PET-OMat-S (machine-learned potential) run on monoclinic ordered In₀.₅Al₀.₅Sb₀.₂₅As₀.₇₅ (space group No. 6) finished: volume = 28.0 Å³/atom